NaVWI6 in P42/m was studied in r2SCAN+U+rVV10, where its maximum local moment m$_{max}$ equals 2.63 μ_B, its saturation magnetization equals 0.00 T and its energy change from FM to the most stable non-FM ordering equals -76 meV per magnetic atom. W$_2$Si$_2$O$_7$ in C2/m was studied in HSE, where its V/N equals 11.5 Å3/atom. BiNbSe4 in P2/c was studied in r2SCAN+rVV10, where its net spin moment equals 0.00 μB per atom. Mn$_2$CuGa in Fm-3m was studied in r²SCAN, where its maximum local moment m$_{max}$ equals 3.75 μ_B, its saturation magnetization equals 0.00 T, its magnitude of the spin polarization at the Fermi level equals 0.00 % and its energy change from FM to the most stable non-FM ordering equals -9 meV per magnetic atom. Within r²SCAN, B$_6$P in Cmcm is found to have an E$_f$ of -0.32 eV per atom. As measured, B6P (R-3m) has a formation enthalpy of -129.7 kJ/mol (298 K, from white phosphorus; uncertainty up to 25 kcal/mol; assumed Debye temperature used, vapour equilibrium). CoPd$_5$ZnS$_2$ in I-4m2 was studied in GGA-PBEsol, where its V/N equals 14.6 Å3/atom. Within r2SCAN+rVV10, NbPd$_3$Te$_3$ in C2/m is found to have a ρ$_{calc}$ of 8.81 g/cm^3, an energy above the convex hull of competing phases of 29 meV/atom, a cohesive energy (E$_{coh}$) of 4.38 eV per atom and a density of states at the Fermi energy of 0.47 per eV per atom. Within r²SCAN, Ca3(O3)(SeO3)3 in P1 is found to have a K$_0$ of 30 GPa. La$_2$Mg$_3$Ge$_3$ in R-3m was studied in r²SCAN, where its ρ$_{calc}$ equals 4.87 g/cm^3, its energy above the convex hull of competing phases equals 89 meV/atom, its cohesive energy (E$_{coh}$) equals 3.69 eV per atom and its density of states at the Fermi energy equals 0.23 per eV per atom. Mg2TeSe in I-42d was studied in HSE, where its calculated E$_{gap}$ equals 3.27 eV. ZrMnFe in Cmcm was studied in r²SCAN, where its net spin moment equals 0.00 μB per atom. Ba2Rh5B4 in Fmmm was studied in r²SCAN, where its E$_f$ equals -0.54 eV per atom. Within r²SCAN, Mn$_5$AgGe$_4$ in P31m is found to have a V/N of 15.1 Å3/atom. Within r²SCAN, DyFe4Si2 in Pnnm is found to have a V/N of 14.2 Å3/atom. Within r²SCAN, Ti$_2$TcIr in Fm-3m is found to have a V/N of 14.7 Å3/atom. orthorhombic Bi$_2$Se$_3$ in Pnma was studied in r2SCAN+rVV10, where its net spin moment equals 0.00 μB per atom. TiSbCO$_5$ in C2/m was studied in r2SCAN+U+rVV10, where its V/N equals 15.4 Å3/atom. dhcp La was studied in r²SCAN, where its ρ$_{calc}$ equals 6.18 g/cm^3, its cohesive energy (E$_{coh}$) equals 3.93 eV per atom and its density of states at the Fermi energy equals 1.626 per eV per atom. In the lab, it shows a density of 6.146 g/cm³ (dhcp, 297 K) and a cohesive energy of 431 kJ/mol (atomisation enthalpy). WO2 in Pbcn was studied in r2SCAN+U, where its E$_f$ equals -1.94 eV per atom. In experiments on WO2 (P21/c), the formation enthalpy is -570 kJ/mol (298 K). Within r²SCAN, Y$_4$CoSi$_2$ in C2/m is found to have a V/N of 23.4 Å3/atom. Within r²SCAN, NaMgHf$_3$N$_5$ in Cm is found to have a net spin moment of 0.00 μB per atom. CsCuTe$_4$ in P2$_1$2$_1$2$_1$ was studied in r2SCAN+rVV10, where its E$_f$ equals -0.42 eV per atom. MgBeTe$_2$ in P4$_1$2$_1$2 was studied in r2SCAN+rVV10, where its ρ$_{calc}$ equals 4.20 g/cm^3, its energy above the convex hull of competing phases equals 88 meV/atom and its cohesive energy (E$_{coh}$) equals 3.33 eV per atom. Within r²SCAN, Y2Ti2Si3 in R-3m is found to have a net spin moment of 0.39 μB per atom.